{"compound": "HgCd₇S₆Te₂", "space_group": "P3m1", "system": "+2% (0001) biaxial strain", "method": "HSE06 hybrid DFT", "computed E_gap [eV]": 0.52}
{"compound": "Nb₆CN₂", "space_group": "P-31c", "method": "DFT (PBEsol)", "computed E_gap [eV]": 0.00}
{"compound": "HAlO₂", "space_group": "Pmn2₁", "system": "under 2.5 GPa pressure", "method": "GW (G0W0 from PBE)", "computed E_gap [eV]": 8.56}
{"compound": "CsLuCuO₃", "space_group": "Imm2", "method": "DFT-LDA", "computed E_gap [eV]": 0.00}
{"compound": "SrBaZr₂O₆", "space_group": "P4/mmm", "system": "in the unit cell of SrPbZr₂O₆", "method": "PBE0@PBE", "computed E_gap [eV]": 5.84}
{"compound": "CsHClF", "space_group": "Ima2", "system": "-1.5% biaxial strain in the (010) plane, other dimensions held", "method": "HSE06@PBE", "computed E_gap [eV]": 6.72}
{"compound": "BaSrFeBiO₆", "space_group": "F-43m", "method": "HSE03", "remark": "not the ground state", "computed E_gap [eV]": 0.00}
{"compound": "SrPbBr₄", "space_group": "P4/nmm", "method": "GW (G0W0 from PBE)", "computed E_gap [eV]": 3.82}
{"compound": "ordered W₀.₆Mo₀.₄", "space_group": "Fmmm", "system": "-1% (001) biaxial strain", "method": "DFT (PBEsol)", "computed E_gap [eV]": 0.00}
{"compound": "Si₂GeO₆", "space_group": "C222", "system": "under biaxial strain of +2.25% in the (001) plane, other dimensions fixed", "method": "vdW-DF2", "computed E_gap [eV]": 4.26}
{"compound": "InGa₂N₃", "space_group": "P6₃mc", "method": "HSE06+D3(BJ)", "computed E_gap [eV]": 1.73}
{"compound": "ordered AlSe₀.₇₅S₀.₂₅", "space_group": "P3m1", "method": "PBE0@PBE", "computed E_gap [eV]": 2.61}